Simulation summary

compound  case  theory  remark  relative energy (polar Pca2_1 phase = 0) [meV per formula unit]
aluminum and cerium co-doped monoclinic ZrO2 (P21/c) on 6.25% and 3.12% of cation sites respectively, with 1.56% of O sites vacant for charge compensation  stress-free, one quasi-random Zr29Al2CeO63 cell  DFT (PBEsol)  not checked against measurements  -42.2
tetragonal (P42/nmc) ZrO2 with Si on 6.25% of the cation sites, with the dopants filling adjacent cation planes in turn, normal to the polar phase's b axis  stress-free, Zr30Si2O64 cell  DFT (r2SCAN)  the same calculation in r2SCAN+rVV10 missed its lab check  -81.0